{"formula": "amorphous Ga2O3", "case": "W on Ga's site, mean over sites, Fermi level at the valence band's top, against bcc W and α-Ga", "xc": "DFT-r2SCAN", "remark": "the same calculation in HSE06 failed its lab check; a learned potential made the glass", "defect formation enthalpy in charge state +3 [eV]": -5.04, "defect formation enthalpy in charge state +2 [eV]": -3.04, "defect formation enthalpy in charge state +1 [eV]": -0.48, "defect formation enthalpy in charge state 0 [eV]": 2.47, "defect formation enthalpy in charge state -1 [eV]": 5.93}
{"formula": "a-C70Si30 (2.770 g/cc)", "xc": "r²SCAN+rVV10", "remark": "a learned potential made the glass; this method failed its lab check; its conductivities tend to be low", "vibrational thermal conductivity at 600 K in the Allen–Feldman model [W/(m K)]": 1.47}